Calculated properties

Formula, System, Theory, Remark, Result
amorphous In-Ga-Zn oxide (In:Ga:Zn = 1:3:2), "In atom (with a share of the trapped electrons; neighbours O at 2.08, 2.16, 2.24 and 2.35 Å; nearest metal Ga at 2.70 Å; 2.13 Å from the defect) at an O vacancy holding one H (charge -1; as H on metal; the missing O was bonded to 3 Ga; nearest metals Ga at 1.4 Å, In at 2.1 Å, Zn at 2.4 Å, Ga at 3.3 Å and Ga at 3.4 Å)", LAK ΔSCF on r2SCAN geometries, "not checked against measurements; a learned potential made the glass; metals trap two of the electrons, and in HSE06 such forms are almost never as stable as charge +1; without the cell's charged background, about 0.2 eV higher per unit of positive charge", In 3d XPS binding energy shift vs. the mean over In atoms in the defect-free film -0.22 eV
all-amorphous Al2O3-on-In3GaZn2O8 stack, In atom (bonded to 4 O at 2.08 to 2.12 Å; 4.0 Å from the defect's centre; 0.8 Å into the amorphous Al2O3 from the interface) at an O vacancy with added H (charge +3; 2.2 Å into the amorphous In3GaZn2O8 from the interface) in a stack, PBEsol ΔSCF on HSE06 geometries, atoms' shifts narrowly missed their lab check; one small model of the interface; includes a wider rearrangement of the stack; atoms move off their sites; the passivant doesn't stay bonded at the defect; a final state kept from drawing electrons into an empty level, ΔEB(In 3d) relative to the same atom in the defect-free system 1.09 eV; initial-state contribution to the In 3d core-level shift relative to the same atom without the defect 1.11 eV; contribution of final-state screening to the indium 3d XPS shift compared with the same atom without the defect -0.02 eV
a-InGaZnO4 obtained at a quenching rate of 270 K ps⁻¹, "In atom (with a share of the trapped electrons; neighbours O at 2.12, 2.15, 2.30 and 2.31 Å; nearest metal Zn at 2.66 Å; 1.88 Å from the defect) at an O vacancy holding one H (charge -1; as H on metal; the missing O was bonded to 2 In, 1 Ga and 1 Zn; nearest metals In at 1.9 Å, Ga at 1.9 Å, Zn at 2.0 Å, In at 2.7 Å and Ga at 3.6 Å)", HSE06 ΔSCF on r2SCAN geometries, "not checked against measurements; a learned potential made the glass; it may ionize in a larger cell; metals trap two of the electrons, and in HSE06 such forms are almost never as stable as charge +1; without the cell's charged background, about 0.2 eV higher per unit of positive charge", In 3d XPS binding energy shift vs. the mean over In atoms in the defect-free film -0.84 eV
amorphous oxide of In and Zn in the atomic ratio 2:1, "In atom (with a share of the trapped electrons; neighbours O at 2.14, 2.14, 2.16 and 2.16 Å; nearest metal In at 2.80 Å; 3.5 Å from the defect) at interstitial H (charge -1; as a hydroxyl; nearest metals In at 2.5 Å, In at 2.8 Å, In at 2.8 Å, In at 3.1 Å and In at 3.4 Å)", LAK ΔSCF on r2SCAN geometries, "not checked against measurements; a learned potential made the glass; metals trap two of the electrons, and in HSE06 such forms are almost never as stable as charge +1; includes a lasting rearrangement of the glass; without the cell's charged background, about 0.2 eV higher per unit of positive charge", In 3d XPS binding energy shift vs. the mean over In atoms in the defect-free film -0.58 eV